formula & system & method & remark & sites stable in the +2 charge state, as a share of all sites [%] \\
\hline
doubly H-occupied O vacancy in a-InGaZnO$_4$ (quench rate 3×10¹² K/s) & 8 sampled sites that can trap electrons, Fermi level at the conduction band minimum & HSE06 & a learned potential made the glass; not checked against measurements & 100 \\